At the r2SCAN+rVV10 level, a shorted capacitor of polar (Pca21) Hf0.5Zr0.5O2 (001) between RuAl(110) electrodes (8 cation planes thick, ordered alloy, CsCl-type RuAl strained to fit the film, abrupt single-domain model, polarization counted from cubic fluorite, at the interface that the polarization points away from) (remark: not checked against measurements) shows an areal density of contacts from the film's Zr to the electrode's Ru of 6.3 per nm², a shortest length of contacts from the film's Zr to the electrode's Ru of 2.71 Å, a mean length of contacts from the film's Zr to the electrode's Ru of 3.26 Å, an areal density of contacts from the film's Hf to the electrode's Ru of 6.3 per nm², a shortest length of contacts from the film's Hf to the electrode's Ru of 2.76 Å and a mean length of contacts from the film's Hf to the electrode's Ru of 3.32 Å.